Computed values

| formula | symmetry | functional | remark | K/G | longitudinal sound velocity [km s⁻¹] | transverse elastic wave velocity v$_t$ [km s⁻¹] | v$_m$ [km s⁻¹] | θ$_{Debye}$ [K] | minimal lattice thermal conductivity (k$_{min}$) [W/(m K)] |
|---|---|---|---|---|---|---|---|---|---|
| Mn1 O6 Ti1 V2 | P1 | r2SCAN+U | - | 2.82 | 7.85 | 3.85 | 4.33 | 588 | 1.8 |
| KSCN | Pbcm | r2SCAN meta-GGA | - | 1.76 | 4.14 | 2.36 | 2.62 | 283 | 0.65 |
| Co1 Ni3 P2 | Ibam | r2SCAN meta-GGA | metallic, and in good metals electrons carry most of the heat | 3.83 | 6.08 | 2.67 | 3.02 | 403 | 1.3 |
| La2 Ni3 Rh1 Si4 | P$\bar{4}$m2 | r2SCAN meta-GGA | metallic, and in good metals electrons carry most of the heat | 1.91 | 5.77 | 3.21 | 3.57 | 419 | 1.1 |
| ordered Hf$_{0.5}$Ti$_{0.5}$O$_2$ | P1 | r2SCAN meta-GGA | - | 2.46 | 6.35 | 3.26 | 3.65 | 486 | 1.4 |
| SrCa2Ga2Si2 | Immm | r2SCAN meta-GGA | metallic, and in good metals electrons carry most of the heat | 1.26 | 5.61 | 3.48 | 3.84 | 393 | 0.83 |
| Ce2 Cs2 S5 | Cmce | r2SCAN+rVV10 | - | 2.22 | 3.88 | 2.06 | 2.30 | 226 | 0.48 |
| Ag2ScAsSe4 | Imma | r2SCAN meta-GGA | - | 2.71 | 4.12 | 2.05 | 2.30 | 245 | 0.59 |
| Cu3 La2 Pt1 | Pmm2 | r2SCAN meta-GGA | metallic, and in good metals electrons carry most of the heat | 5.54 | 3.45 | 1.32 | 1.49 | 161 | 0.44 |
| LaScNi2Si4 | Amm2 | r2SCAN meta-GGA | metallic, and in good metals electrons carry most of the heat | 1.95 | 6.34 | 3.50 | 3.90 | 457 | 1.1 |
| Sc4 Se5 Y1 | Immm | r2SCAN meta-GGA | metallic, and in good metals electrons carry most of the heat | 2.01 | 5.26 | 2.87 | 3.20 | 345 | 0.80 |
| Au1 C2 Hf3 | P6$_3$/mmc | r2SCAN meta-GGA | metallic, and in good metals electrons carry most of the heat | 2.18 | 4.61 | 2.46 | 2.74 | 330 | 0.87 |